first intermediate of Si–O bond scission in Si(OH)F₂-OSiH₃ (SiO₂ cluster model) by HF in water, no further explicit waters, etchant at 1 mol/L, associative path; at this point: adduct | B3LYP-D4/C-PCM | Si–O(leaving group) distance 1.599 Å